Simulation summary

When Al2O3 [R-3c] (corundum-type, under pure shear stress along [2-1-10] on (0001)) is calculated with DFT (r2SCAN), the Al-O bond length (most elongated bond of this type) under a shear strain of 0% is 1.967 Å, the Al-O bond length (most elongated bond of this type) under a shear strain of 1.4% is 1.985 Å, the Al-O bond length (most elongated bond of this type) under a shear strain of 3.5% is 2.015 Å, the Al-O bond length (most elongated bond of this type) under a shear strain of 7% is 2.073 Å, the Al-O bond length (most elongated bond of this type) under a shear strain of 10.5% is 2.146 Å and the Al-O bond length (most elongated bond of this type) under a shear strain of 14% is 2.244 Å.